Computed values

## the gas-phase dissociation NiCl2(cod)⁻ → NiCl(cod) + Cl⁻, cod: 1,5-cyclooctadiene
ωB97M-V//ωB97X-D3(BJ) results
remark: not checked against measurements
0 K dissociation energy: 1.40 eV

## Si3N4(0001) (β phase, NH2: 6.0 nm⁻², NH: 6.0 nm⁻²), I atom (no bond to the surface; accepting 3 H bonds from N) of reacted HI (split into I (with no bond to the surface) and H (on N)), coverage = 0.67/nm2
HSE06 ΔSCF on r2SCAN+rVV10 geometries results
remark: not checked against measurements; other products may be lower
I 3d5/2 binding energy shift relative to I bonded to H in gas-phase HI: -5.80 eV

## gaseous MoCl4(OH), name: tetrachloro(hydroxo)molybdenum
ωB97M-V without VV10//ωB97X-D3(BJ) results
dipole moment: 1.52 D

## rock salt Al0.67Sc0.33N with Gd on 2.08% of the cation sites, stress-free, one quasi-random Al31Sc16GdN48 cell
r2SCAN+rVV10 results
remark: this method missed its lab check
E − Ewz: 124.7 meV per formula unit

## an O vacancy with added 2 H near the interface of amorphous HfO2 on amorphous InGa3Zn2O8, 1.4 Å into the amorphous InGa3Zn2O8 from interface 1
HSE06 results
remark: one site in one model; the passivant doesn't stay bonded at the defect
integrated spin density in charge state 0: 0.00 μB

## amorphous 1:3:2 indium-gallium-zinc oxide, Zn atom (neighbours O at 1.90, 1.94, 2.02 and 2.15 Å; nearest metal Zn at 2.78 Å; 1.58 Å from the defect) at an O vacancy (charge +1; the missing O was bonded to 2 Ga and 2 Zn; nearest metals Zn at 1.6 Å, Ga at 1.8 Å, Ga at 2.3 Å, Zn at 2.4 Å and Ga at 3.4 Å)
r2SCAN results
remark: not checked against measurements; a learned potential made the glass; the isotropic part lacks core polarization; this form is never the stable one in HSE06
isotropic value of the ⁶⁷Zn hyperfine A tensor: 51.1 MHz
⁶⁷Zn hyperfine principal value (smallest in magnitude): 45.1 MHz
principal value of A(⁶⁷Zn) with the second-largest magnitude: 46.9 MHz
principal ⁶⁷Zn HFCC (largest in magnitude): 61.4 MHz

## SnO2 (P42/mnm) with Bi on 6.25% of the Sn sites (1.7×10²¹ cm⁻³), periodic array of neutral dopants, at the undoped r2SCAN lattice, no spin-orbit coupling
TASK on r2SCAN geometries results
remark: not checked against measurements; its carriers are neither clearly free nor bound
calculated mean energy of the majority-spin Bi s level in the gap (above the valence band edge): 1.64 eV
calculated bottom of the majority-spin Bi s level in the gap (above the valence band edge): 1.22 eV
calculated top of the majority-spin Bi s level in the gap (above the valence band edge): 1.76 eV
filling of the majority-spin Bi s level in the gap: 98 %
share on Bi of the majority-spin Bi s level in the gap: 32 %

## reaction 3 IrCp(CO)2(g) + 5 SiH3N(CH3)2(g) → Ir3Si5(s) + 4 CpH(g) + 5 HCN(g) + 6 CO(g) + 31/2 H2(g)
r2SCAN+rVV10//rev-vdW-DF2 results
remark: this method missed its lab check, putting depositions too far uphill
E_elec(products) − E_elec(reactants): 13.11 eV
reaction free energy ΔG(T = 200 °C, pi = 1 bar for each gas): -3.36 eV
reaction free energy ΔG(T = 300 °C, pi = 1 bar for each gas): -6.20 eV
reaction free energy ΔG(T = 400 °C, pi = 1 bar for each gas): -9.05 eV

## monoclinic HfO2, Ni at the Hf position, spin state with total moment 2 μB for defect charge -2 and 1 μB for defect charge -3
HISS results
mass-weighted lattice relaxation ΔQ between the -2 and -3 charge states: 7.35 amu^½ Å
largest atomic displacement between the -2 and -3 charge states: 0.86 angstrom

## hydroxylated ZrO2(-111) in the monoclinic phase, with 4.5 bridging OH/nm², reaction Hf(OtBu)4 → Hf(OtBu)3* + OtBu* (Hf(OtBu)4 = tetrakis(tert-butoxo)hafnium), 1.33 nm² supercell
rev-vdW-DF2//r2SCAN+rVV10 results
remark: not checked against measurements
ΔE_rxn (separated reactants → adsorbed products): -1.37 eV

## the gas-phase reaction Hf(N(CH3)2)4 + SiH3NHSiH3 → Hf(N(SiH3)2)(N(CH3)2)3 + HN(CH3)2, second reactant: a molecular model of an imide bridge; surface modeled: silicon nitride
PW6B95-D3(BJ)//ωB97X-D3(BJ) results
remark: not checked against measurements
ΔrH(298 K): -37.0 kJ/mol

## clean (0001) facet of Ru, reaction HfCp2Cl2 → C10H9Cl2Hf* + H* (by C-H scission; HfCp2Cl2 = dichlorobis(cyclopentadienyl)hafnium), 1.01 nm² supercell
optB88-vdW//r2SCAN+rVV10 results
remark: not checked against measurements; other bonds change too
reaction energy from the separated reactants to the adsorbed products, with the surface annealed: -1.90 eV

## wurtzite BeO (space group P6_3mc), Ru in an interstitial position
HSE06 results
remark: a lower state may be missing; this method missed its lab check on levels
ZPL for capture of a valence-band hole (initial charge state +1): 5.22 eV
Franck–Condon shift for hole capture at charge +1: 1.73 eV
average vibrational quantum for hole capture by a center of charge +1: 95 meV
lower-bound Huang-Rhys factor for capture of a hole by the defect with charge +1: 18.3
classical NMP hole-capture barrier (initial charge state +1): 1.76 eV
PL peak position for radiative hole capture by the +1 charge state: 3.49 eV

## elementary step COH* + * → OH* + C* on Ir(211)
optB88-vdW//rev-vdW-DF2 results
remark: the same calculation in rev-vdW-DF2 missed its lab check
activation energy (Ea) relative to the adsorbed reactant state: 1.37 eV

## fragmentation of an isolated As(SH)2 molecule into As(SH)⁻ and SH upon electron attachment
r2SCAN-D4//ωB97X-D3(BJ) results
remark: not checked against measurements
thermochemical threshold at 0 K: 1.27 eV

## cyclo[CH(SiCl)CHCHCHCH](ad) → C5H5(ad) + SiCl(ad) on MoSi2(112) (tetragonal, Si-terminated, C5H5 = cyclopentadienyl)
harmonic transition-state theory on RPBE//rev-vdW-DF2 results
remark: the surface itself rearranges
log10 k_fwd (s⁻¹) at 200 °C: 6.2
log10 k_fwd (s⁻¹) at 300 °C: 7.6
log10 k_fwd (s⁻¹) at 400 °C: 8.5

## an adlayer of PF3 on Pt(111), 1.29 nm² cell
rev-vdW-DF2 results
surface work function at 3.1 adsorbates/nm²: 5.37 eV
average QTAIM (Bader) charge per adsorbate at 3.1 nm⁻²: 0.26 e
surface work function at 3.9 adsorbates/nm²: 5.57 eV
average QTAIM (Bader) charge per adsorbate at 3.9 nm⁻²: 0.23 e
surface work function at 4.7 adsorbates/nm²: 6.01 eV
average QTAIM (Bader) charge per adsorbate at 4.7 nm⁻²: 0.20 e

## the gas-phase ion-pair formation e⁻ + Ta(NMe2)5 → Ta(NMe2)4⁺ + NMe2⁻ + e⁻
B2GP-PLYP-D3(BJ)//ωB97X-D3(BJ) results
remark: not checked against measurements
thermochemical threshold at 0 K: 6.73 eV

## P21/c monoclinic phase of ZrO2 with Nd dopants at 6.25% of cation sites and charge-neutralizing O vacancies at 1.56% of sites, stress-free, Zr30Nd2O63 SQS supercell, one configuration
LDA results
remark: not checked against measurements
shortest axis of the pseudocubic unit cell: 5.108 angstrom
median of the three pseudocubic lattice parameters: 5.212 angstrom
long-axis lattice parameter of the pseudocubic cell: 5.252 angstrom

## dissociative electron attachment to gas-phase IrF3Cl yielding F⁻ and IrF2Cl
ωB97M-V//ωB97X-D3(BJ) results
remark: not checked against measurements
thermochemical threshold at 0 K: 0.03 eV

## intermetallic Re2Al (space group I4/mmm), Re_Al–V_Al defect complex
PBEsol results
remark: the same calculation in r2SCAN missed its lab check on diffusion in compounds
migration barrier perpendicular to the c axis: 3.34 eV
sum of defect formation energy and basal-plane migration barrier, stoichiometric crystal at 300 °C: 7.47 eV
Em (⊥ c) from the lowest metastable minimum on the path: 3.10 eV
migration energy along the c axis: 4.64 eV
defect formation energy plus migration barrier along the c axis, stoichiometric crystal at 300 °C: 8.77 eV
Em (∥ c) from the lowest metastable minimum on the path: 4.42 eV

## HBr/wz-ZnO(10-10) adsorption system (4.5 molecules nm⁻², initially bare surface), 1.34 nm² surface cell
r2SCAN+rVV10 results
remark: from a provisional projection
mean ICOHP per Br–Zn bond, added Br with 2 Zn neighbours: -1.56 eV
avg. Br-Zn bond order from ICOBI, added Br on 2 Zn: 0.27

## substitutional N_O in the a-HfO2-based stack between TiN(001) electrodes, O excess 5.2 nm⁻², 2.1 Å from the outermost electrode layer at interface 1, site with 1 Hf + 1 Ti nearest neighbours, areal density 8.6×10¹³ cm⁻²
HSE06 results
remark: one site in one model; its own relaxation would lower it; not checked against measurements
formation energy with EF at the electrode Fermi level, relative to N2 and O2 molecules: 4.11 eV

## NbAs (niobium arsenide) (space group I4_1md), free-standing [100] nanowire (d = 1.02 nm), 16 atoms/cell, cell formula Nb8As8
r2SCAN results
remark: partly reconstructed from the ideal cut; magnetic here, unlike the bulk, perhaps spuriously
maximum atomic magnetic moment: 1.06 μB
min. on-site moment μ_min (negative if antiparallel to μ_max): -0.13 μB
Σμ_i over all atoms in the 16-atom cell: 1.88 μB